ordered CsBr₀.₈Cl₀.₂ (space group Immm, no. 71) / r²SCAN+rVV10 / energy above hull (E_hull) 44 meV per atom / crystal binding energy relative to isolated atoms 3.19 eV/atom / calculated density 3.69 g cm⁻³